DFT results

Re3WS4Se4 (R3m); MACE-MPA-0 (machine-learned potential) (remark: doubtful: it includes the strain energy of another functional's geometry); formation energy from the elements: -0.35 eV/atom
ordered Sc$_{0.875}$In$_{0.125}$N (C2/m); optB88-vdW (remark: doubtful: it includes the strain energy of another functional's geometry); formation energy from the elements: -1.88 eV/atom